Calculated properties

- fcc Pt, (001)-oriented surface, 9.8 Å thick: GGA-PBEsol electronic DOS in a window of about ±0.2 eV centered on the Fermi energy 1.770 states/eV per atom
- CuPt-ordered In2PAs, neutral point defect In_P, vs. pure elements, 28 atoms/cell: SevenNet-0 (machine-learned potential) defect formation energy 1.4 eV
- γ-TiCu, (001)-oriented surface, 11.7 Å thick: rev-vdW-DF2 electronic DOS in a window of about ±0.2 eV centered on the Fermi energy 1.106 states/eV per atom
- NaLiSiH6 (F-43m), neutral H vacancy, 36-atom cell: TASK net spin magnetic moment per cell 1 μ_B, maximum atom-resolved spin moment 0.161 μ_B